Calculated properties

We ran PBEsol on KWO3 in Pm-3m and found that its phonon-limited resistivity at 300 K along the best direction is 5.85 μΩ cm, its ratio of the highest to the lowest resistivity by direction is 1.00 and its resistivity at 300 K of a square wire 8 nm wide is 14.4 μΩ cm.